| crystal | symmetry | case | theory | result |
|---|---|---|---|---|
| CoPtRuSi$_{6}$ | Fmm2, #42 | - | GGA-PBEsol | density of states within about 0.4 eV of the Fermi level 0.379 states/eV per atom |
| C$_{2}$SiSn$_{3}$ | P3m1, #156 | -2.4% biaxial strain in the (0001) plane | LDA | density of states within about 0.2 eV of the Fermi level 0.261 states/eV per atom |